Computed values

Task: estimate the DFT-r2SCAN result for a Zn atom (bonded to 4 O; 3.44 Å from the defect) at interstitial H (charge -1; as a hydroxyl; nearest metals Ga at 2.3 Å, Zn at 2.4 Å, Ga at 2.6 Å, Ga at 2.7 Å and Zn at 2.8 Å) in amorphous ternary oxide containing gallium and zinc in a mole ratio of 1 to 2 (remark: such values missed their lab check; a learned potential made the glass; it may ionize in a larger cell; metals trap two of the electrons, and in HSE06 such forms are almost never as stable as charge +1).
Answer: quadrupole coupling C_Q of ⁶⁷Zn 18.0 MHz and field-gradient asymmetry η 0.15